With ωB97M-V/SMD//B3LYP-D4, we obtain for the GaAs model cluster Ga(OH)2(H2O)-AsH2 at the third transition state of its gallium–arsenic bond cleavage by HF in aqueous medium (no further explicit waters, etchant at 1 mol/L, a path on which the metal first binds the new group; at this point: Ga-As breaks) (remark: the vibrations don't confirm a saddle) a Ga-As WBO (bond to leaving group) of 0.13, an IAO charge on the central Ga atom of 1.39 e and an IAO atomic charge on the departing As atom of 0.15 e.